Computed values

Crystal; Case; Theory; Remark; Net spin on all the Ir atoms [electrons]; Net spin on all the O atoms [electrons]; Net spin on all the Sr atoms [electrons]; Net spin on all the Ti atoms [electrons]
tetragonal strontium titanium oxide; Ir substituting for Ti (Ir_{Ti}), q = +2, S = 3/2, approximately C1 symmetry; HSE06 hybrid DFT; some of the distortion may be the host's own; 1.61; 1.39; 0.02; -0.01